crystal, case, theory, remark, result
elementary step Al(C2H5)3* + RhF6* → Al(C2H5)3F* + RhF5* on Al/Rh-terminated RhAl(110), -, harmonic transition-state theory on rev-vdW-DF2, this method missed its lab check on barriers; a bond is so stretched that an adsorbate may be little more than its pieces; the saddle is mainly another motion than the bond's breaking; further bonds break past the saddle, "log10 of the reverse rate constant in s⁻¹ at 300 °C, per site at unit coverages -20.0"
clean Ru(0001), "surface Ru atom (bonded to 9 Ru, and to Cl of the adsorbate; level with the adsorbate-free surface's top heavy atom; one of 5 alike) beside reacted Si(nPr)Cl3 (split into C3H7Cl2Si (on Ru) and Cl (on Ru)), coverage 0.99 per nm²", r2SCAN+rVV10, other products may be lower, minimum bond distance r_min(Ru–Ru) 2.59 Å; longest Ru-Ru bond distance 2.73 Å; Ru–Cl(ads) bond length 2.49 Å
the reaction TiF* → Ti* + F* on Si-terminated C54-TiSi2(111), -, optB88-vdW//rev-vdW-DF2, this method puts whole depositions too far uphill, ΔrE for separately adsorbed species 1.01 eV
sodium–antimony neutral-atom pair in isolation, "lowest electronic state found, spin-unrestricted", scalar-relativistic Hartree-Fock, unlike r2SCAN's, net number of unpaired electrons at 0.3 Å 0.00; net number of unpaired electrons at 1.5 Å 2